Simulation summary

ClNa, neutral interstitial O atom, 32-site supercell, μ_Cl at the Cl-rich limit / DFT-LDA (remark: doubtful: it includes the strain energy of another functional's geometry) / E_form 0.60 eV
spinel CdIn2O4 (Fd-3m), neutral In vacancy, 28-atom cell, from the pure elements / GGA-PBE / E_form 8.27 eV